Compound & Functional & Remark & Result \\
\hline
the reaction Ta(NH2)F* + H* → Ta(NH2)* + HF* on N-terminated ε-TaN(10-11) & rev-vdW-DF2 & freeing the products takes more than this barrier; a much lower path may exist; a reactant or product has no intact minimum & Ta-F distance in the transition state (breaking bond) 3.51 Å; F-H distance in the transition state (forming bond) 0.99 Å; magnitude of the transition state's imaginary frequency (rigid slab) 61 cm-1; net Bader charge on the adsorbate in the transition state 0.83 e; zero-point correction to the forward barrier -0.01 eV \\
bimolecular surface step from Al(N(CH$_{3}$)$_{2}$)3* + TaF$_{5}$* to Al(N(CH$_{3}$)$_{2}$)3F* + TaF$_{4}$* on Al$_{3}$Ta(110) terminated by Al atoms & rev-vdW-DF2 & the barrier may be too low, as DFT didn't follow the whole path & Ta-F distance in the transition state (breaking bond) 3.40 Å; Al-F distance in the transition state (forming bond) 2.27 Å; magnitude of the transition state's imaginary frequency (rigid slab) 39 cm-1; net Bader charge on the adsorbate in the transition state -2.81 e; zero-point correction to the forward barrier -0.01 eV \\